Simulation summary

- lateral Ru transport along the coincidence interface of the (111) face of Cu with the Si-terminated (111) face of 3C-SiC, 13:9 coincidence cell, rotation angle 13.9°, SiC strained by -1.4% and -1.4%: RPBE (remark: the same calculation in r2SCAN missed its lab check; an idealized interface; may depend on the cell's width) energy of the pair of substitutional Ru and a vacancy on Cu sites above the most stable state of Ru there 0.86 eV